At the TASK level, a Si dangling bond with three N back-bonds where P replaces the Si, near the Si3N4/Al0.25Ga0.75N interface on the polar faces (a-Si3N4/Al0.25Ga0.75N(000-1) N-face, interface 2, 1.0 Å into the a-Si3N4) (remark: one site in one model; a metastable level in HSE06; the same calculation in HSE06 missed its lab check) shows an ε(+1/0) − E_VBM, Al0.25Ga0.75N of 1.28 eV. According to HISS, Ga substituting for Si near the SiO2/Al0.25Ga0.75N interfaces on both polar faces (interface 2, Al0.25Ga0.75N (000-1) (N face)/amorphous SiO2, d = 2.0 Å into the SiO2, site bonded to 1 N + 3 O atoms) (remark: one site in one model; the same calculation in HSE06 missed its lab check) has an ε(0/-1) − E_VBM, Al0.25Ga0.75N of 1.73 eV. According to HISS, gallium on the aluminum site near the Al2O3/Al0.25Ga0.75N(0001) interface (interface 2, Al0.25Ga0.75N (000-1) (N face)/amorphous Al2O3, d = 1.2 Å into the Al2O3, site bonded to 1 N + 4 O atoms) (remark: one site in one model; the same calculation in HSE06 missed its lab check) has an ε(+1/0) − E_VBM, Al0.25Ga0.75N of 0.81 eV.